crystal  case  functional  remark  nuclear quadrupole coupling constant C_Q of ²H [MHz]  electric field gradient asymmetry parameter
Ga2O3 (amorphous)  H atom (neighbours Ga at 1.72 Å (which has 5 O), Ga at 1.75 Å (4 O); nearest O at 2.35 and 2.43 Å) at interstitial H (charge -1; as H on metal; nearest metals Ga at 1.7 Å, Ga at 1.8 Å, Ga at 2.6 Å, Ga at 3.2 Å and Ga at 3.4 Å)  r2SCAN  such values missed their lab check, which had only other elements; a learned potential made the glass; usually not the lowest form at this charge  -0.043  0.87